First-principles data

Formula; Symmetry; Case; Functional; Remark; Result
Ti₄Ir₂Co; R3̄m; neutral titanium vacancy (V_Ti) (7-fold site), 28 atoms per supercell, pure elements as reference; DFT-r2SCAN; -; energy of formation 2.95 eV
Hf₂ZrSnSe₈; P2/m; -; r2SCAN+D3(BJ); -; calculated electronic gap between occupied and empty levels 0.000 eV
K2CuVS4; Fddd; -; r2SCAN+rVV10; doubtful: it includes the strain energy of another functional's geometry; formation energy per atom -1.25 eV atom⁻¹
LiRuO3; P21/m; (001) surface, 14.2 Å film; DFT-r2SCAN; -; vacuum work function 6.01 eV
Cu₂CoIrS₄; Pm; -; MS2; doubtful: it includes the strain energy of another functional's geometry; formation energy per atom -0.31 eV atom⁻¹
Cd₃Hg₃S₅Se; P1; -; WC; -; "calculated largest Eg near the Fermi energy 0.206 eV; calculated electronic gap between occupied and empty levels 0.206 eV"
ordered Hf₀.₅Ti₀.₅SSe; Pm; nanosheet, 2-layer; DFT (LDA); doubtful; vacuum work function 5.77 eV
GeSi5; P2/c; (001) surface, 12.3 Å film, hydrogen-capped; mTASK; -; calculated VBM–CBM gap 1.91 eV
BiSF; Pnma; tin on the bismuth site (Sn_Bi), substitution level 1/8; DFT (LDA); doubtful: the moment doesn't fit the electron count, so bands are partly filled on this k-mesh; "net spin magnetisation per cell 0.828 Bohr magnetons; largest local spin magnetic moment μ_spin 0.301 Bohr magnetons"
SnSSe; -; neutral tin vacancy (V_Sn) (next to 4 S and 2 Se) in a sheet, 24-site supercell; rSCAN; -; ionization potential (IP) 6.00 eV
HfTa₃WC₅; I4mm; (110) surface plane, slab thickness = 4.5 Å; DFT-HSE06; -; vacuum work function 3.27 eV
Sc3Sb2Te; -; (010) film, about 12 Å thick ({110} on the underlying cubic axes), with Bi for the outermost Sb; rVV10; -; D(E) averaged from about 0.2 eV below to about 0.2 eV above EF 0.716 states/eV per atom
VSn2TaTe2Se6; Pm; -; v2-sregTM; -; "D(E) averaged from about 0.4 eV below to about 0.4 eV above EF 0.455 states/eV per atom; spin polarization around the Fermi energy 31.05 %; largest local spin magnetic moment μ_spin 1.433 Bohr magnetons"
Rb₃RhCl₆; P3̄m1; -; DFT-HSE06; -; calculated VBM–CBM gap 3.63 eV
Ta₃Ru; P4/mmm; silver on the ruthenium site (Ag_Ru), substitution level 1/8; DFT-PBEsol; -; D(E) averaged from about 0.4 eV below to about 0.4 eV above EF 0.617 states/eV per atom
NaCuF₃; Pnma; (001) surface plane, slab thickness = 10.7 Å; DFT-r2SCAN; -; E_vac − E_CBM 5.48 eV